DFT results

With DFT-r2SCAN, we obtain for trigonal CsScP2S6 (space group P312) an optical dielectric constant calculated with r2SCAN of 4.22.
Calculations on orthorhombic Ga3GeSbAs2 (space group Imm2) with DFT-r2SCAN yield an optical dielectric constant calculated with r2SCAN of 14.17.
Calculations on trigonal GeSi2O6 (space group P3_2) with DFT-r2SCAN yield an optical dielectric constant calculated with r2SCAN of 2.55.
With DFT-r2SCAN, we obtain for Na4Ga3Ge3O12Br sodalite an optical dielectric constant calculated with r2SCAN of 2.54.
Calculations on tetragonal Be2SeS (space group P-4m2) with DFT-r2SCAN yield an optical dielectric constant calculated with r2SCAN of 5.26.
Calculations on ScAlO3 (space group R3c) with DFT-r2SCAN yield an optical dielectric constant calculated with r2SCAN of 3.91.
With DFT-r2SCAN, we obtain for rhombohedral Pb2TiSnO6 (space group R3) an optical dielectric constant calculated with r2SCAN of 6.14.
With DFT-r2SCAN, we obtain for triclinic Cs2Ga2O(AsO4)2 (space group P-1) an optical dielectric constant calculated with r2SCAN of 2.70.
With DFT-r2SCAN, we obtain for monoclinic In4SeS3 (space group Cc) an optical dielectric constant calculated with r2SCAN of 8.58.
With DFT-r2SCAN, we obtain for monoclinic InSe2 (space group C2/m) an optical dielectric constant calculated with r2SCAN of 9.26.
Calculations on In2Al3Sb5 (space group C2) with DFT-r2SCAN yield an optical dielectric constant calculated with r2SCAN of 11.57.
With DFT-r2SCAN, we obtain for Zn(OH)2·H2O (space group R3) an optical dielectric constant calculated with r2SCAN of 2.32.